First-principles data

AgCuRhTiO4 (P2_1/c) / r2SCAN+U / density: 6.68 g/cm3 / ΔE vs. competing phases: 83 meV atom⁻¹ / Fermi-level density of states: 0.09 per eV per atom